Calculated properties

Formula  Space group  Functional  Theoretical direct–fundamental quasiparticle gap difference (G₀W₀, electron–hole interaction neglected) [eV]
KGaTe2  I-42d, #122  G0W0@r2SCAN  0.00